When a F_Te center in zinc-blende CdTe [F-43m] (net magnetization 1 μB (q = 0), 0 μB (q = -1)) is calculated with HISS + one-dimensional multiphonon theory with HSE06 coupling (remark: one charge is never the lowest (negative U); it has rearranged away from the named sites; one vibration describes it poorly; from an extrapolated curve; other routes probably dominate; such values missed their lab check badly, and real capture can be far faster), the hole capture cross-section σp at 300 K via direct multiphonon emission, defect charge q = -1 before capture is 5.1e-18 cm².
We ran PBE0-D3(BJ)/SMD//B3LYP-D4 with no outer waters on the aqueous conversion of [La(NH2OH)(OH)(H2O)6]²⁺ (square antiprismatic, singlet, ligand bound by 1 amine N, protonated at O on N) to [La(NH2O)(H2O)7]²⁺ (capped square antiprismatic, singlet, ligand bound by 1 O on N and 1 amine N) (balanced by liquid water; ligand, in any protonation state: hydroxylamine) (remark: not checked against measurements) and found that its Gibbs energy change under standard-state conditions at 25 °C is -2.0 kJ/mol.
When the mean spectrum of 8 random O atoms in a-In–Ga–Zn–O with cation ratio In:Ga:Zn = 1:1:2 (pristine, quenched model 8, 1 eV broadening, energies calibrated against the measured ZnO peak) is calculated with r2SCAN with half a core hole (remark: such values missed their lab check; a learned potential made the glass), the O K-edge absorption onset at a cross section of 0.25 Mb is 531.50 eV, the centre of gravity of the oxygen K-edge X-ray absorption spectrum over 528–548 eV is 538.63 eV, the O K-edge NEXAFS peak position (1st of 2) is 535.2 eV and the O K-edge photoabsorption peak location (no. 2 of 2) is 537.9 eV.
When Ag dissolved in molybdenum carbide Mo₂C [Pbcn] (chemical potentials bounded by the elemental phases or spontaneous vacancy formation, competing compounds not considered) is calculated with DFT-r2SCAN (remark: this method missed its lab check), the equilibrium Ea for Mo-vacancy-assisted diffusion from the ground-state site, Mo-rich is 5.05 eV and the equilibrium activation energy for diffusion by the Mo vacancy mechanism, relative to its most stable site (C-rich limit) is 4.79 eV.
When Mg on Zn's site next to Sn on Zn's site in wurtzite ZnO [P63mc] (charge +1, spin 1/2, about Cs symmetry, nucleus: Mg with 4 O at 1.94 to 2.02 Å, part of the defect, 3.3 Å from the atom with the most spin) is calculated with r2SCAN on HSE06 geometries (remark: probably depends on the cell's size; the isotropic part lacks core polarization), the ²⁵Mg isotropic hyperfine coupling constant is -2.45 MHz and the b(²⁵Mg) = (A∥ − a)/2 is -0.07 MHz.
When the reaction HI* → H* + I* on Rh(111) precovered with 3.0 CH2CHCH2 per nm² (1.01 nm² cell) is calculated with harmonic transition-state theory on RPBE//rev-vdW-DF2 (remark: any barrier to entering the layer is left out; the saddle is mainly another motion than the bond's breaking), the common logarithm of the reaction probability per surface collision from the gas phase at 300 °C, layer blocking not included is -4.4.
We ran DD-PBE0 on HSE06 geometries on the N_O–N_O pair in ordered Hf₀.₅Zr₀.₅O₂ [Pc] (polar orthorhombic phase, Hf and Zr in alternate (001) planes, charge -1, spin 1/2, on the O site with 2 Hf and 1 Zr at a mean 2.11 Å and the O site with 2 Hf and 2 Zr at a mean 2.19 Å, about C1 symmetry, nucleus: Zr with 5 O at 2.06 to 2.29 Å and 2 N at 2.09 to 2.21 Å, 2.21 Å from the atom with the most spin) (remark: this charge is never the stable one; the isotropic part lacks core polarization) and found that its axial hyperfine parameter b of ⁹¹Zr (defined by A∥ = a + 2b) is -0.22 MHz.
We ran PBEsol on r2SCAN+rVV10 geometries on ferroelectric orthorhombic (Pca2_1) Hf₀.₅Zr₀.₅O₂(111) sandwiched between short-circuited Pt(111) electrodes (6 cation planes thick, ordered alloy, fcc Pt strained to fit the film, abrupt single-domain model, polarization counted from cubic fluorite, polarized from bottom to top, with one O vacancy just under cation plane 3 from the bottom (by its place in the cubic fluorite), on a site that is threefold in the bulk, one per 45 Å², neutral cell) (remark: not checked against measurements; an electrode reconstructed; includes a local reversal of the film's polarization; the defect may be spread over several sites; includes a change in the film far from the defect; includes a slide or shear of the stack; includes the electrode's rearranging) and found that its ΔE_vac (ref. O₂, 0 K, uncorrected) is 3.78 eV.
When BeTe [F-43m] (in tension along [111], other stresses relaxed) is calculated with DFT-r2SCAN, the dilatation at 1% applied strain in tension is 0.7 %, the dilatation at 2.5% applied strain in tension is 1.7 %, the dilatation at 5% applied strain in tension is 3.5 %, the dilatation at 7.5% applied strain in tension is 5.5 %, the dilatation at 10% applied strain in tension is 7.5 % and the dilatation at 12.5% applied strain in tension is 9.7 %.
We ran r2SCAN+rVV10 on the etch step *RuO + *Cl → RuOCl(g) (the Ru is an adatom, and takes Cl from the terrace) on Ru(10-10) with 1.1×10¹⁴ cm⁻² Cl adsorbed on the terrace (cell area 0.92 nm²) (remark: not checked against measurements; r2SCAN+rVV10's magnetism here may be an artefact; the open-shell product is less sure) and found that its E_rxn to the isolated products is 6.49 eV, its energy of the desorbed gaseous product relative to its adsorbed state is 6.54 eV and its E_des of the product from its lowest-energy adsorbed state found is 6.92 eV.
We ran DFT-r2SCAN on the hafnium silicide HfSi₂ [Cmcm] (C49, cell axes c < a < b, [010] tensile loading with transverse stresses relaxed to zero) and found that its dilatation at 30% applied strain in tension is 13.2 %.
We ran optB88-vdW//rev-vdW-DF2 on dissociation of adsorbed SiHI₂ into SiI₂* and H* on the Ru/Si-terminated (110) surface of CsCl-type RuSi at an extra Si precoverage of 10.3 nm⁻² (A = 0.97 nm²) (remark: not checked against measurements) and found that its reaction energy relative to isolated adsorbed species, without coadsorbate interactions is -0.63 eV.
We ran G0W0@ωB97X-D3(BJ)//ωB97X-D3(BJ) on gaseous BMe2(acac) (name: (acetylacetonato)dimethylborane) and found that its EB of occupied level 13 (numbered from the HOMO, degenerate levels grouped) is 15.5 eV, its EB of occupied level 14 (numbered from the HOMO, degenerate levels grouped) is 16.0 eV, its EB of occupied level 15 (numbered from the HOMO, degenerate levels grouped) is 17.1 eV, its EB of occupied level 16 (numbered from the HOMO, degenerate levels grouped) is 17.6 eV, its EB of occupied level 17 (numbered from the HOMO, degenerate levels grouped) is 19.3 eV and its EB of occupied level 18 (numbered from the HOMO, degenerate levels grouped) is 20.0 eV.
We ran ωB97M-V//ωB97X-D3(BJ) on the gas-phase dissociation ScH(tBu)2⁻ (rearranged) → ScH(tBu) + tBu⁻ (remark: not checked against measurements) and found that its energy change on dissociation at 0 K is 3.17 eV.
When the solute element Pt at the (110)-oriented free surface of Mo [Im-3m] (unreconstructed vicinal (5 4 -1) surface, steps along [1-11], terrace width 11.5 Å, one Pt per 8.1 Å of step length, Pt adatom attached to the step) is calculated with DFT-PBEsol, the z − z(unrelaxed step edge) is -0.25 Å, the lateral position relative to the bulk-terminated step edge (lower-terrace side positive) is 2.37 Å and the nearest Pt–Mo separation is 2.52 Å.
When Sn–N bond cleavage in Sn(OH)₃-NHSn(OH)₃ (a cluster model of the oxidized tin nitride surface) by F⁻ in aqueous solution (1 M etchant, 3 more waters treated explicitly, bond from the metal to the incoming group forms first) is calculated with r2SCAN-D4/SMD//B3LYP-D4 (remark: this method missed its lab check; the metal has fewer neighbors than in many solids, so may react far more easily than its film; the metal may hold too few waters; ωB97M-V's barriers on metals are below measured ones; forms with a further bridge, which can be much lower, were left out), the largest free energy barrier at 25 °C measured from the reactants or any preceding minimum is 68.7 kJ/mol and the lg(k/s⁻¹) per bond from Eyring theory at 25 °C and c(etchant) = 1 mol/L is 0.8.